First-principles data

Sr2Sn(001)/TiO2(112) (I41/amd) interface by r2SCAN+rVV10 → W_sep 1.10 J/m^2, shortest interatomic distance across the interface 2.37 Å, interface dipole barrier -2.65 eV